DFT results

r²SCAN+rVV10 gives hexagonal Ni₂SiTe₂ (P6₃/mmc) a theoretical band gap of 0.0 eV.